Calculations on W on In's site in zinc-blende InP (space group F-43m) (net spin 2 μB at charge +1 and 1 μB at charge 0) with HSE06 (remark: such energies were too low in their lab check) yield a vertical emission energy for radiative electron capture at charge state +1 of 0.06 eV, a Franck-Condon photoionization energy for electron release from charge 0 of 0.25 eV, a vertical emission energy for recombination of a valence band hole with the defect in charge state 0 of 1.10 eV and a vertical photoionization energy for hole emission from charge state +1 of 1.29 eV.

With ωB97M-V/C-PCM//B3LYP-D4 with no outer waters, we obtain for the aqueous equilibrium [Mn(H2O)6]³⁺ + C2H3O2⁻ ⇌ [Mn(C2H3O2)(H2O)5]²⁺ + H2O (ligand, in any protonation state: acetate) (remark: the same calculation in ωB97M-V/SMD missed its lab check) a log10 K_assoc at T = 25 °C of 29.3.

With HSE06, we obtain for a defect pair of a vacancy on the Ga sublattice and In-site W (VGa–WIn) in InGaZnO4 (space group P2/m, monoclinic) (with its cations ordered, on the In site with 6 O neighbours at a mean 2.19 Å, net spin 2 μB at charge +2 and 1 μB at charge +1) a mass-weighted structural difference ΔQ = (Σ m_i ΔR_i²)^½ between charge states +2 and +1 of 3.30 amu^½ Å and a maximum atomic displacement between charge states +2 and +1 of 0.22 Å.

Calculations on Zn2SnO4 (P4122) with 3.12% of the Zn atoms replaced by Si (7.7×10²⁰ cm⁻³) (periodic array of neutral dopants, site beside 4 O, at the undoped r2SCAN lattice, site symmetry 2, no spin-orbit coupling) with TASK on r2SCAN geometries (remark: not checked against measurements; another form is close in energy, and other methods may prefer it) yield a folding-corrected band slope dE/dk at the Fermi surface relative to the undoped band's of 0.99, an unfolded spectral weight at the Fermi level of 93 %, a contribution of silicon orbitals to the band on the Fermi surface (FS) of 0.6 % and a site-projected band weight at the Fermi surface (replaced atom, before doping) of 0.9 %.

Calculations on an O atom (neighbours In at 2.10 Å (which has 6 O), In at 2.15 Å (5 O), In at 2.19 Å (4 O), In at 2.25 Å (5 O)) in amorphous InGaZnO_x (In/Ga/Zn molar ratio 2/1/1) (defect-free, quenched sample 7, 1 eV broadening, energy scale calibrated to ZnO's measured peak) with LAK with a full core hole on r2SCAN geometries (remark: not checked against measurements; a learned potential made the glass) yield an O K-edge XAS peak cross-section (1st of 5 peaks) of 0.97 Mb, a X-ray absorption cross-section σ at the 2nd of 5 O K-edge peaks of 0.77 Mb, a σ_peak (O K-edge XAS, peak 3 of 5) of 0.64 Mb, an O K-edge absorption cross section at the 4th of 5 peaks of 0.37 Mb and an O K-edge absorption cross section at the 5th of 5 peaks of 0.39 Mb.

With DD-PBE0 on HSE06 geometries, we obtain for a defect pair of a vacancy on the Hf sublattice and Hf-site Ti (VHf–TiHf) in HfSiO4 (space group I4_1/amd, tetragonal) (charge -1, spin 1/2, about C1 symmetry) (remark: this charge is never the stable one) a total net spin on hafnium atoms of -0.01 electrons, a total net spin on oxygen atoms of 1.01 electrons, a total net spin on silicon atoms of -0.01 electrons and a total net spin on titanium atoms of 0.00 electrons.

With HSE06 on r2SCAN+rVV10 geometries, we obtain for wurtzite-type Al0.75Sc0.25N containing Hf at 6.25% of cation sites and charge-balancing cation vacancies at 2.08% of cation sites ((0001) film at +2% biaxial strain, one quasi-random Al32Sc12Hf3N48 cell, lowest unconstrained path found for polarization reversal in 48 formula units) a computed electronic band gap (at the transition state) of 3.48 eV.

Calculations on O in-diffusion at the Mo/Si-terminated tetragonal MoSi2(110) surface (the most weakly bound atom of an adsorbed layer of 9.3 O atoms/nm² (5 per cell), with the others left on the surface, from its most stable site on the surface to that up to 2.15 Å deep) with BEEF-vdW + harmonic transition-state theory on rescaled rev-vdW-DF2 geometries and vibrations (remark: not checked against measurements; a whole plane shifted sideways, so it may depend on the slab's size; the highest saddle may be that of a move along the surface; the saddle leads to a state with a displaced host atom; the saddle leads to a state with another adatom moved) yield a rate constant at 200 °C expressed as log₁₀(k/s⁻¹) of 3.9, a rate constant at 300 °C expressed as log₁₀(k/s⁻¹) of 5.5 and a rate constant at 400 °C expressed as log₁₀(k/s⁻¹) of 6.7.

With r2SCAN + harmonic transition-state theory, we obtain for migration of the N interstitial in Ag (space group Fm-3m, cubic) (under 1 bar of N2, as if the solution stayed dilute and no compound formed) (remark: this method missed its lab check on diffusivities) a log10 permeability in atoms/(m·s) at 100 °C of -33.1, a log10 permeability in atoms/(m·s) at 400 °C of -10.2 and a log10 permeability in atoms/(m·s) at 800 °C of 0.6.

Calculations on 4H-SiC(0001):H (one H per top Si atom) following adsorption of 3.1 HCl per square nanometre (0.98 nm² cell) with r2SCAN+rVV10 (remark: a rebuilt layer, which a real surface needn't reach; on the hexagonally stacked one of this polytype's two terraces) yield a total number of ruptured back bonds in the cell of 5.

Calculations on the F-43m AlP host with silicon incorporated at 1.56% of the phosphorus lattice positions (3.8×10²⁰ cm⁻³) (periodic array of neutral dopants, at the undoped r2SCAN lattice, site symmetry -43m, no spin-orbit coupling) with LAK on r2SCAN geometries (remark: not checked against measurements; another form is close in energy, and other methods may prefer it; its carriers are neither clearly free nor bound; the valence band edge is ill-defined) yield a computed VBM-referenced mean energy of the in-gap impurity band (IB) for minority spin of 0.23 eV, a computed minimum energy E_min of the impurity-derived minority-spin gap states (vs. VBM) of 0.01 eV, a computed upper limit of the minority-spin band of impurity gap states above the valence-band maximum (VBM) of 0.37 eV, a degree of filling of the minority-spin dopant band in the forbidden gap of 67 %, a Si character of the minority-spin in-gap impurity band of 24 % and a percentage of the dopant-induced minority-spin band in the gap residing on the atoms next to silicon of 18 %.

Calculations on the band of the Si-O stretch of OH bonded to Si (mixed with the motion of the slab's own bonds; the higher in wavenumber of 2 such; one mode per cell) at the reacting site after the step O-Ru(C5H5)* + H2O → O-Ru(OH)* + CpH (earlier: RuCp2 binds at O-H and loses Cp as CpH) on hydroxylated α-cristobalite SiO2(101) (single silanols, 4.9 OH/nm²) (1.6 nm² cell) with PBEsol (remark: not checked against measurements; the product may have lower forms) yield a surface-normal component of the infrared intensity per cell of 50 km/mol.

Calculations on Cl adatom on Si-terminated Mo3Si(110) at an Cl precoverage of 4.4 nm⁻² (1.35 nm² cell) with rev-vdW-DF2 yield a closest Cl(ads)–Mo(surf) contact of 2.38 Å.

With LAK on r2SCAN geometries, we obtain for an O atom (bonded to 3 In and 1 Zn at 1.95 to 2.29 Å) in amorphous In-Ga-Zn oxide (In:Ga:Zn = 10:1:1) (defect-free, quenched sample 6) (remark: such values missed their lab check; a learned potential made the glass) a ¹⁷O quadrupolar coupling constant C_Q of -1.25 MHz.

Calculations on a defect pair of Hf-site Ti and Zr-site La (TiHf–LaZr) in ordered Hf0.5Zr0.5O2 (space group Pc, monoclinic) (an ordered alloy, in its lowest form at each charge) with HSE06 (remark: the pair may not be bound; the supercell may bias an open shell's anisotropy; not checked against measurements) yield a minimum eigenvalue of the elastic dipole tensor P(q = -3), electron chemical potential at the VBM (positive for a defect that expands the host) of 13.8 eV, an intermediate principal value of the elastic dipole tensor (positive = expansive) for charge state -3, Fermi level at the VBM of 25.1 eV and a largest principal value of the elastic dipole tensor in charge state -3 with the Fermi level at the VBM (positive for lattice expansion) of 32.3 eV.

With HISS, we obtain for Au on Ge's site in rutile GeO2 (space group P42/mnm) (net spin 0 μB at charge +1 and 1 μB at charge 0, in a metastable form at charge 0) (remark: the carrier changes its orbital on the way; from an extrapolated curve; such barriers missed their lab check, and real ones can be far lower) a height of the crossing point above the initial-state minimum in the configuration coordinate diagram, electron capture at q = +1 of 0.34 eV.

With HSE06 on r2SCAN geometries, we obtain for an O atom (bonded to 3 In and 1 Zn; 3.77 Å from the defect) at interstitial H (charge -1; as H on metal; nearest metals Zn at 1.6 Å, In at 1.9 Å, In at 3.0 Å, In at 3.4 Å and In at 3.5 Å) in amorphous In-Ga-Zn oxide (In:Ga:Zn = 3:1:1) (remark: such values missed their lab check; a learned potential made the glass; usually not the lowest form at this charge; the sign means little, as η is near 1) a ¹⁷O quadrupolar coupling constant C_Q of -0.79 MHz.

With LAK on r2SCAN geometries, we obtain for an O atom (bonded to 2 In and 1 Ga at 1.82 to 2.07 Å) in amorphous In-Ga mixed oxide with a molar In-to-Ga ratio of 2:1 (defect-free, quenched sample 4) (remark: such values missed their lab check; a learned potential made the glass) a ¹⁷O quadrupolar coupling constant C_Q of 4.76 MHz.

With a mean-field microkinetic model on RPBE//rev-vdW-DF2 (worse than guessing on published processes), we obtain for thermal Rh ALD on Rh(211) with [Rh(hfac)(CO)2] as precursor and H2O as co-reactant (doses: 10 Pa for 2 s then 100 Pa for 10 s, with 5 s purges, hfac: hexafluoroacetylacetonate) (remark: this model missed its lab check; every site acts as a step edge in the model; the precursor already loosens a ligand as it lands; the model has no sink for the precursor's carbon, so any that stays limits growth; no growth of Rh, with solid C favoured; that may be false, as this functional puts deposition too far uphill) a net Rh atom uptake per ALD cycle at 100 °C of 0.026 atoms/nm².

Calculations on Ni(CO)4 adsorbed on Si-terminated NiSi2(111) precovered with 15.6 Si per nm² (1.15 nm² cell) with rev-vdW-DF2 yield a length of the Ni–C bond in the adsorbed state of 1.81 Å and a length of the C–O bond in the adsorbed state of 1.15 Å.

Calculations on a defect pair of a vacancy on the As sublattice and Ga-site Sn (VAs–SnGa) in zinc-blende GaAs (net spin 0 μB at charge 0 and 1 μB at charge -1) with r2SCAN (remark: the same atoms are lower as another defect; this method missed its lab check) yield a (0/−1) thermodynamic transition level above the valence band edge of 0.82 eV and a (0/−1) thermodynamic transition level below the conduction band edge of 0.14 eV.

Calculations on a surface N atom (bonded to 2 H and Hf, and to C of the adsorbate; 0.7 Å above the adsorbate-free surface's top heavy atom) beside intact adsorbed hexafluoroacetylacetone (enol) on aminated monoclinic HfO2(001), with 3.8 bridging NH2 and 3.8 bridging OH per nm² (coverage 0.95 per nm²) with PBEsol ΔSCF on r2SCAN+rVV10 geometries (remark: its lab check passed, but had no case like this; the surface is metastable, as it has a lower form; at best metastable, as a reacted form is lower; a bond of the surface opens) yield a N 1s core ionization energy (relative to the vacuum level of the surface with no adsorbate, calibrated using one experimental peak) of 404.20 eV.

With r2SCAN, we obtain for an H atom (neighbours Zn at 1.73 Å (which has 3 O), In at 1.94 Å (5 O); nearest O at 2.70 and 2.75 Å) at an O vacancy holding one H (charge 0; as H on metal; the missing O was bonded to 1 In and 2 Zn; nearest metals Zn at 1.6 Å, In at 2.1 Å, In at 2.5 Å, Ga at 3.0 Å and Zn at 3.0 Å) in amorphous In-Ga-Zn oxide (In:Ga:Zn = 1:1:4) (remark: not checked against measurements; a learned potential made the glass; this form is never the stable one in HSE06) an isotropic ¹H HFCC of 116 MHz, a principal ¹H hyperfine coupling constant of least magnitude of 112 MHz, an intermediate-magnitude principal value of the ¹H hyperfine tensor of 114 MHz and a ¹H hyperfine coupling tensor principal component (largest in magnitude) of 121 MHz.

Calculations on an O atom (bonded to 2 Ga; to 1 In and 2 Ga without the defect; 3.68 Å from the defect) at an O vacancy holding two H (charge +2; as one H on metal and a hydroxyl; the missing O was bonded to 2 In and 1 Ga; nearest metals Ga at 1.9 Å, In at 2.7 Å, Ga at 3.0 Å, Ga at 3.2 Å and In at 3.4 Å) in amorphous In-Ga mixed oxide with a molar In-to-Ga ratio of 1:2 with HSE06 on r2SCAN geometries (remark: such values missed their lab check; a learned potential made the glass) yield a ¹⁷O quadrupolar coupling constant C_Q of 4.06 MHz.